Simulation summary

r2SCAN meta-GGA predicts that the (130) surface of CsBeScSe3 [Cmcm] has an ionization potential of 5.0 eV. r²SCAN+rVV10 gives the (100) Sb2TeSe2 surface [#12] an ionization potential of 5.1 eV. DFT (PBEsol) predicts that the (11-1) face of Y2O2(O2) [#12] has an ionization potential of 5.1 eV. r2SCAN meta-GGA predicts that the (102) BeZnSi2P4 surface [#121] has an ionization potential of 5.7 eV. r²SCAN+rVV10 predicts that the (110) surface of Ho3O4Cl [Cmcm] (remark: 4f levels left out) has an ionization potential of 6.2 eV. r2SCAN meta-GGA gives the (001) BaBi6V4O20 surface [#2] an ionization potential of 6.1 eV. r2SCAN meta-GGA predicts that the (0001) AlSiSe surface [#166] has an ionization potential of 5.2 eV. r2SCAN meta-GGA predicts that the (111) LaAsTe surface [#62] has an ionization potential of 4.2 eV. r2SCAN meta-GGA predicts that the (0001) InGeSe surface [#166] has an ionization potential of 5.7 eV. r2SCAN meta-GGA predicts that the (11-20) hexagonal CdTe surface has an ionization potential of 5.6 eV. In experiments on CdTe (F-43m), the ionisation energy is 5.9 eV (sum of gap and electron affinity). r²SCAN+U predicts that the (01-15) TlFeF6 surface [#148] has an ionization potential of 9.7 eV. r2SCAN meta-GGA gives the (110) NaGe2N3 surface [#36] an ionization potential of 4.8 eV. r2SCAN meta-GGA gives the (10-12) Ca2MgO3 surface [#164] an ionization potential of 4.4 eV. r2SCAN meta-GGA predicts that the (111) cubic ZrO2 surface has an ionization potential of 7.2 eV. r2SCAN meta-GGA predicts that the (100) surface of Ca3Mo2O7 [Cmc21] has an ionization potential of 2.1 eV. r²SCAN+rVV10 gives the (110) LiMgSbO4 surface [#74] an ionization potential of 6.6 eV. r²SCAN+rVV10 predicts that the (01-18) surface of RaSrNBr [R-3m] has an ionization potential of 2.7 eV. r2SCAN meta-GGA gives the (130) surface of InAl2N3 [Cmc21] an ionization potential of 5.4 eV. r2SCAN meta-GGA gives the (101) BiAsO4 surface [#88] an ionization potential of 6.6 eV. r2SCAN meta-GGA predicts that the (010) LiSiON surface [#29] has an ionization potential of 5.9 eV. r2SCAN meta-GGA gives the (110) ordered Sn0.75Ge0.25 surface [#115] an ionization potential of 4.7 eV. r2SCAN meta-GGA predicts that the (101) Ba3Y2O6 surface [#139] has an ionization potential of 4.2 eV. r²SCAN+rVV10 gives the (102) surface of AgFe2AlTe4 [I-42m] an ionization potential of 5.0 eV. r²SCAN+rVV10 gives the (0001) 2H-SnS2 surface an ionization potential of 7.1 eV. In experiments on SnS2 (P-3m1), the ionisation energy is 6.54 eV. r2SCAN meta-GGA gives the (111) cubic Sc2O3 surface [#206] an ionization potential of 6.4 eV. r²SCAN+rVV10 predicts that the (102) AgCd2InSe4 surface [#121] has an ionization potential of 5.8 eV. r²SCAN+rVV10 gives the (001) scheelite HfGeO4 surface an ionization potential of 7.9 eV. r2SCAN meta-GGA gives the (111) Li2B2S5 surface [#63] an ionization potential of 5.8 eV. r2SCAN meta-GGA predicts that the (10-11) SrZn2As2 surface [#164] has an ionization potential of 3.8 eV. r²SCAN+rVV10 gives the (010) Cd3Se2S surface [#9] an ionization potential of 6.0 eV. r²SCAN+rVV10 gives the (100) surface of beta-CsBiS2 [P21/c] an ionization potential of 4.2 eV. r2SCAN meta-GGA predicts that the (11-20) KLiBeF4 surface [#173] has an ionization potential of 8.4 eV.